Calculated properties

Compound & Space group & System & Method & Remark & Calculated E_g [eV] & expt. \\
\hline
BiC2Y4Zn (11-20) & #187 & t_film = 3.6 Å & DFT-r2SCAN & - & 0.0 & - \\
Cu2Mg (10-10) & #194 & t_film = 4.3 Å & HISS & - & 0.0 & bulk Cu2Mg (Fd-3m): band gap = 0 eV (metallic, no gap) \\
AgC2Rb (110) & #123 & t_film = 15.8 Å & DFT-PBEsol & - & 2.4 & - \\
tetragonal perovskite strontium hafnate & - & - & MS2 & - & 4.4 & SrHfO3 (cubic perovskite, Pm-3m): band gap = 6.1 eV \\
AlGaK2Se4 & #5 & - & RS-DDH & - & 4.0 & - \\
Sb4Se3Te3 (010) & #71 & t_film = 6.0 Å & DFT-HSE06 & - & 0.0 & bulk Sb2Se1.5Te1.5 (alloy): optical gap = 0.09 eV (optical properties) \\
Co3Ga & - & film, in (100) orientation,, ~7 Å thick, outermost Ga replaced by Sn & DFT-r2SCAN & - & 0.0 & - \\
In5Nb2 & #127 & - & DFT-HSE06 & - & 0.0 & - \\
HfPd2Ti3 & #99 & - & DFT-HSE06 & - & 0.0 & - \\
BiCu3S4 & #215 & - & DFT-HSE06 & - & 0.0 & - \\
CaCu3Mg3 & #176 & - & DFT-HSE06 & - & 0.0 & - \\
K2NaNbSe4 (100) & #121 & t_film = 8.0 Å & HISS & doubtful: the cells may differ in a second way, such as a distortion that only some of them made, so their differences needn't come from the stated change & 3.0 & - \\
GaH6KNa2 & #225 & - & GW (G0W0@HSE06) & - & 3.8 & - \\
Al2CuNiRu (110) & #107 & t_film = 8.4 Å & TM & - & 0.0 & - \\
Pb2SrTe3 & #164 & - & HISS & - & 1.9 & - \\
BrCl6Cs2Cu & #139 & - & DFT (LDA) & - & 0.5 & - \\
AgCuLa & #12 & - & DFT-HSE06 & - & 0.0 & - \\
LaRu3Ta2 & #123 & - & HSEsol+SOC & - & 0.0 & - \\
Al3B2N4P & #44 & - & TM & - & 0.0 & - \\
CdHg6Se4Te8Zn5 & #42 & - & DFT-HSE06 & - & 0.6 & - \\
AuS4V2 & #44 & - & OFR2 & - & 0.0 & - \\
As2AuLaZn (11-20) & #156 & t_film = 8.6 Å & DFT-HSE06 & - & 1.0 & - \\
AlCa2Sr & - & film, in (110) orientation,, about 8 Å thick, orientation given in the ordered crystal's axes, with yttrium in place of the outermost calcium & DFT-HSE06 & - & 0.0 & - \\
AsC2GeZr4 (11-20) & #187 & t_film = 8.4 Å & r²SCAN+D3(BJ) & - & 0.0 & - \\
Ge3Se2SnTe2 & #8 & - & evGW0@r²SCAN & doubtful: the k-points may have missed a band edge, or a crossing of bands & 0.3 & - \\
Ag2STe & #36 & - & sX-LDA & - & 0.0 & - \\
FeSe2Tl & #12 & - & DFT-HSE06 & not the ground state; doubtful & 0.0 & band gap = 0.68 eV (electrical conductivity vs temperature) \\
Al2Cs2O7Sb2 (10-10) & #164 & t_film = 9.9 Å & DFT-HSE06 & - & 2.1 & - \\
Cu2LaNi & #160 & - & vdW-DF3-opt1 & - & 0.0 & - \\
SrCu3 & - & (11-20) film, about 10 Å thick & vdW-DF2 & - & 0.0 & - \\
LaRuNAs & P4/nmm & (100) surface, 4.0 Å film & HSEsol & - & 0.0 & - \\
InAuNiSn & C2/m & (010) surface, 10.3 Å film & HSEsol & - & 0.0 & - \\